DFT results

With PBEsol on HSE06 geometries, we obtain for interstitial W in wurtzite GaN (P63mc) (charge +2, spin 1, about Cs symmetry, nucleus: Ga with 3 N at 1.87 to 2.09 Å, 1 W at 2.38 Å and 5 Ga at 2.45 to 2.72 Å, part of the defect, 2.38 Å from the atom with the most spin) (remark: the isotropic part lacks core polarization) an isotropic ⁶⁹Ga hyperfine coupling a of -193 MHz and an axial ⁶⁹Ga hyperfine coupling b (A∥ = a + 2b) of -4.41 MHz.